Computed values

| Compound | Symmetry | System | Theory | Remark | Result |
|---|---|---|---|---|---|
| hexagonal SiC | No. 186 | cleavage along the (0001) plane, 6H polytype, cut between atomic planes 1.89 Å apart, with Si outermost on one side and C on the other | HSE06 on r2SCAN geometries | not checked against measurements; may depend on the slab's thickness | relaxed cleavage energy (sum over both faces, 1×1 cell) 7.20 J m⁻² |
| trigonal Pd₂Al₃ | No. 164 | cleavage along the (011̄2) plane, D513 structure, cut between atomic planes 1.93 Å apart, with Pd and Al outermost on both sides | PBEsol on rescaled r2SCAN geometries | not checked against measurements; the indices depend on the axes' setting, which may be turned 180° about c from the usual one | relaxed cleavage energy (sum over both faces, 1×1 cell) 3.35 J m⁻²; rigid decohesion energy (sum over both surfaces, no relaxation) 3.45 J m⁻²; critical stress σ_c for rigid cleavage, estimated at the r²SCAN peak-stress opening 22.3 GPa |
| tetragonal FePt | No. 123 | cleavage along the (001) plane, L10 structure, cut between atomic planes 1.86 Å apart, with Fe outermost on one side and Pt on the other | r2SCAN+rVV10 on rescaled PBEsol geometries | not checked against measurements | relaxed cleavage energy (sum over both faces, 1×1 cell) 5.41 J m⁻²; rigid decohesion energy (sum over both surfaces, no relaxation) 5.52 J m⁻²; peak tensile stress in unrelaxed cleavage, approximated by the stress at PBEsol's peak-stress opening 34.6 GPa |
| cubic Pt₃Ti | No. 221 | cleavage along the (111) plane, L12 structure, cut between atomic planes 2.26 Å apart, with Pt and Ti outermost on both sides | RPBE on rescaled r2SCAN geometries | not checked against measurements | relaxed cleavage energy (sum over both faces, 1×1 cell) 2.91 J m⁻²; rigid decohesion energy (sum over both surfaces, no relaxation) 3.21 J m⁻²; critical stress σ_c for rigid cleavage, estimated at the r²SCAN peak-stress opening 26.1 GPa |